We ran DFT-r2SCAN on Ag5Cu2 [I4/mmm] and found that its interband ε2 at 3 eV is 3.0 and its interband ε2 at 5 eV is 4.0.

We ran DFT-r2SCAN on Rb2CuCdF6 [P4/mmm] and found that its ab-plane hole mass is 7.0 m_e and its effective hole mass along the crystallographic c axis is 0.98 m_e.